Simulation summary

perovskite BaTiO3 with 1 La for Ba and 1 Na for Ba in 8 formula units, lowest arrangement found, stress-free, space group Cm, pseudocubic axes a ≤ b ≤ c, single domain at 0 K and fixed strain
functional: r2SCAN+rVV10 with PBEsol's Born charges and ε∞
remark: this method missed its lab check; seems to include a switch that may be irreversible; the cell is polar, so this may be a frozen ferroelectric's response
differential permittivity along a averaged over fields from −1 to +1 MV/cm: 255
polarization change ΔP along a under 1 MV/cm applied in the dielectrically stiffer sense: 7.69 μC cm⁻²
stored energy density at 1 MV/cm along a (stiffer field polarity): 3.36 J/cm³

Ba-substituted perovskite SrTiO3 (4 Ba on Sr sites per 8 formula units), one quasi-random cell, (110) film at -2% biaxial strain, space group Ama2, pseudocubic axes a ≤ b, single domain at 0 K and fixed strain
functional: DFT-LDA
remark: the same calculation in r2SCAN+rVV10 missed its lab check; for one orientation of the dopants; seems to include a switch that may be irreversible; the cell is polar, so this may be a frozen ferroelectric's response; omits the quantum motion that keeps real SrTiO3 non-polar
through-thickness large-signal dielectric constant κ for a ±1 MV/cm field swing: 320
induced polarization along the film normal at E = 1 MV/cm (stiffer bias polarity): 7.88 μC cm⁻²
electrostatic energy density stored at 1 MV/cm in the dielectrically stiffer direction along the film normal: 3.46 J/cm³

anatase-type TiO2 doped with 1 Ti-site La and 1 O-site Cl per 16 formula units, most stable ordering identified (P1), optimized at zero stress, undistorted anatase axes labeled so that a ≤ b, single-domain state at 0 K and fixed strain
functional: DFT-LDA
remark: the same calculation in r2SCAN+rVV10 missed its lab check; the cell is polar, so this may be a frozen ferroelectric's response
dielectric constant along b between fields of ±1 MV/cm: 39.4
field-induced polarization along b at 1 MV/cm: 3.40 μC cm⁻²
ESD at 1 MV/cm along b: 1.70 J/cm³

(110) CaTiO3/CaZrO3 perovskite SL, cation planes alternating 1 then 1, stress-free, P21/c, a ≤ b in pseudocubic axes, single domain at 0 K, constant-strain (clamped)
functional: DFT-LDA
remark: the same calculation in r2SCAN+rVV10 missed its lab check; r2SCAN+rVV10 overestimates undoped CaTiO3's permittivity
out-of-plane dielectric constant between fields of ±1 MV/cm: 35.0
P(1 MV/cm) − P(0) normal to the layers: 3.01 μC cm⁻²
stored energy density at an out-of-plane field of 1 MV/cm: 1.50 J/cm³

rutile-structured TiO2 with Ti-site co-substitution of 1 Y and 1 P per 16-f.u. supercell, most stable configuration found, fully relaxed cell, P1 symmetry, parent rutile axes a ≤ b, monodomain response at 0 K and fixed strain
functional: DFT-LDA
remark: the same calculation in r2SCAN+rVV10 missed its lab check; the rutile cell can't hold a distortion that may lower it; the cell is polar, so this may be a frozen ferroelectric's response; undoped rutile TiO2 comes out much too soft
effective dielectric constant along the c axis over a ±1 MV/cm field range: 131
change in c-axis polarization on applying 1 MV/cm along c with the stiffer polarity: 11.35 μC cm⁻²
energy-storage density W at E = 1 MV/cm (E ∥ c, stiffer polarity): 5.24 J/cm³
induced polarization P_ind at E = 1 MV/cm (along c, softer polarity): 11.74 μC cm⁻²
energy stored per unit volume at 1 MV/cm with the field along c in the more easily polarised sense: 5.48 J/cm³

anatase-type TiO2 doped with 1 Ti-site In and 1 O-site Cl per 16 formula units, lowest-energy arrangement found, stress-free, space group Pm, axes of the ideal anatase cell with a ≤ b, single domain at 0 K, clamped strain
functional: DFT-LDA
remark: the same calculation in r2SCAN+rVV10 missed its lab check; the cell is polar, so this may be a frozen ferroelectric's response
dielectric constant along b between fields of ±1 MV/cm: 67.5
field-induced polarization along b at 1 MV/cm: 5.89 μC cm⁻²
ESD at 1 MV/cm along b: 2.90 J/cm³

rock-salt SrO supercell with 4 of its 16 Sr atoms replaced by Be, monodomain at 0 K and constant strain, one unstressed quasi-random configuration, SG P1, pseudocubic lattice parameters a ≤ b ≤ c
functional: DFT-LDA
remark: not checked against measurements
dielectric constant along b between fields of ±1 MV/cm: 12.9
field-induced polarization along b at 1 MV/cm: 1.05 μC cm⁻²
ESD at 1 MV/cm along b: 0.53 J/cm³